First-principles data

Crystal & Case & Theory & Remark & Result \\
\hline
pristine aluminum (111) surface & one impact of a neutral 25 eV Ar atom, incident along the normal, aimed at a point 0.1 Å from the highest Al atom, on a line that passes 0.10 Å from Al at the top and 1.54 Å from Al 2.5 Å below the top, slab at 0 K & r2SCAN molecular dynamics & one trajectory, not a mean & final kinetic energy E$_{k}$ of the atoms left behind after a 357 fs simulation 3.46 eV; potential energy change at the end of the simulation (357 fs) 6.12 eV; total energy absorbed by the damping that represents the bulk at the final time of 357 fs 14.00 eV \\
bare TiN(100) & one impact of a neutral 50 eV Ar atom, incident along the normal, aimed at a point 0.1 Å from the middle of the widest gap between the top atoms, on a line that passes 1.40 Å from N at the top and 1.58 Å from N at the top, slab at 0 K & r2SCAN molecular dynamics & one trajectory, not a mean & final kinetic energy E$_{k}$ of the atoms left behind after a 475 fs simulation 9.01 eV; potential energy change at the end of the simulation (475 fs) 10.05 eV; total energy absorbed by the damping that represents the bulk at the final time of 475 fs 22.12 eV \\
m-HfO$_{2}$($\bar{1}$11) fluorinated to 18.3 F atoms/nm² & one impact of a neutral 5 eV Cl atom, incident along the normal, aimed at a point 0.1 Å from the highest Hf atom, on a line that passes 0.54 Å from F 1.8 Å above the top and 0.10 Å from Hf at the top, slab at 0 K & r2SCAN molecular dynamics & the total energy wasn't well conserved; the error in the total energy is over a tenth of the energy lost; one trajectory, not a mean & final kinetic energy E$_{k}$ of the atoms left behind after a 637 fs simulation 1.27 eV; potential energy change at the end of the simulation (637 fs) 1.12 eV; total energy absorbed by the damping that represents the bulk at the final time of 637 fs 2.73 eV \\
reconstructed, unterminated β-Si$_{3}$N$_{4}$(0001) slab & one impact of a neutral 25 eV O atom, incident along the normal, on a line that passes 1.78 Å from N 0.8 Å below the top and 0.46 Å from Si 1.9 Å below the top, slab at 0 K & r2SCAN molecular dynamics & one trajectory, not a mean & final kinetic energy E$_{k}$ of the atoms left behind after a 225 fs simulation 6.16 eV; potential energy change at the end of the simulation (225 fs) 5.22 eV; total energy absorbed by the damping that represents the bulk at the final time of 225 fs 13.70 eV \\
Cl/Si(100)-(2×1) (two Cl per dimer, one on each atom) & one impact of a neutral 25 eV F atom, incident along the normal, aimed at a point 0.1 Å from the highest Si atom, on a line that passes 0.75 Å from Cl 1.9 Å above the top and 0.10 Å from Si at the top, slab at 0 K & r2SCAN molecular dynamics & one trajectory, not a mean & final kinetic energy E$_{k}$ of the atoms left behind after a 387 fs simulation 5.86 eV; potential energy change at the end of the simulation (387 fs) 9.58 eV; total energy absorbed by the damping that represents the bulk at the final time of 387 fs 5.43 eV \\
Si-CH$_{3}$-capped amorphous SiO$_{2}$ with 4.1 groups per nm² & one impact of a neutral 25 eV Ar atom, incident along the normal, on a line that passes 1.54 Å from O 3.2 Å below the top and 1.40 Å from O 5.8 Å below the top, slab at 0 K & r2SCAN molecular dynamics & the total energy wasn't well conserved; one trajectory, not a mean; a learned potential made the glass & final kinetic energy E$_{k}$ of the atoms left behind after a 525 fs simulation 3.25 eV; potential energy change at the end of the simulation (525 fs) 3.37 eV; total energy absorbed by the damping that represents the bulk at the final time of 525 fs 17.34 eV \\